Crystal & Space group & System & Functional & Remark & Result \\
\hline
Ca2ScCu9 & C2/m & (100) surface, 8.2 Å film & r²SCAN & - & WF 3.2 eV \\
Cu2ZnSnS4 & Pmn21 & - & GGA-PBEsol & doubtful: the gap is so narrow that the bands may be crossed or inverted & calculated energy band gap 0.1 eV \\